formula, system, theory, remark, shortest Si–Si bond length [angstrom], largest bonded Si–Si distance [angstrom], surface–adsorbate Si–O bond length [angstrom]
Cl-terminated Si(111) (one Cl per top-layer Si atom), "surface Si atom (bonded to 3 Si, and to O of the adsorbate; 2.8 Å below the adsorbate-free surface's top heavy atom) beside reacted H2O2 (split into H2O (with no bond to the surface) and O (on Si)), coverage 0.87 per nm²", r²SCAN+rVV10, other products may be lower, 2.31, 2.36, 1.63